Q: What does PBEsol give for K2TeBr4I2 (C2/m, no. 12) (remark: without LO-TO splitting)?
A: The ω_max(Γ) is 190 cm^-1.

Q: What does r2SCAN give for Ti3Ga (I4/mmm, no. 139) (+3% biaxial strain in the (001) plane)?
A: The lattice constant a is 4.016 Å, the lattice constant c is 8.317 Å, the crystal density is 5.281 g/cm^3, the average nearest-neighbor distance is 2.840 Å, the minimum first-shell coordination distance d_min of Ti is 2.840 Å and the longest center-to-vertex distance in the Ti coordination polyhedron is 2.891 Å.

Q: What does HSE06 give for hexagonal URe2 (+3% uniaxial strain along [0001])?
A: The computed band gap E_g is 0.0 eV.

Task: estimate the GFN1-xTB (tight binding) result for Nb4TeS7 (P3m1) (+1.12% shear strain between [11-20] and [0001]) (remark: doubtful: it relaxed to a cell whose proportions differ from the given one's by over 8%).
Answer: average DOS within approximately ±0.4 eV of the Fermi level 0.890 states/eV per atom, strain energy per atom -24.16 meV atom⁻¹ and shearing stress 0.097 GPa

Task: estimate the PBEsol result for Rb3ReO4 (Imm2) (+2.4% uniaxial strain along [001]) (remark: doubtful).
Answer: median ħω of optical transitions 6.638 eV

Task: estimate the PET-OMat-S (machine-learned potential) result for Li2Cd2PSb (R3m, no. 160).
Answer: elastic constant C44 24.39 GPa, polycrystalline Poisson's ratio ν (Hill average) 0.249, polycrystalline longitudinal sound velocity 3.906 km s⁻¹, speed of sound (shear waves, polycrystal) 2.258 km s⁻¹ and θ_D^el 265.0 K

Task: estimate the GW (G0W0 from r²SCAN) result for C10HgMn2O10 (P-1, no. 2) (+3% biaxial strain in the (010) plane).
Answer: computed E_g (direct) 4.554 eV

Task: estimate the PBEsol result for Rh4Ni3PtGe4 (P-43m, no. 215).
Answer: average DOS within approximately ±0.4 eV of the Fermi level 0.461 states/eV per atom

Task: estimate the SevenNet-l3i5 (machine-learned potential) result for delafossite AgScO2 (R-3m, no. 166).
Answer: elastic constant C44 9.92 GPa and polycrystalline Poisson's ratio ν (Hill average) 0.379

Task: estimate the HSE06 result for PbHg4Te5 (I-4m2).
Answer: ΔE_f -0.3 eV atom⁻¹

Task: estimate the PBEsol+D3(BJ) result for Mg3Bi2S2Cl8 (C2/m).
Answer: conduction-band effective mass 0.93 m_0

Q: What does PET-OMat-S+D3(BJ) (machine-learned potential) give for Bi2Sb2STe5 (R3m, no. 160) (-1% uniaxial strain along [11-20])?
A: The volume is 31 Å³/atom.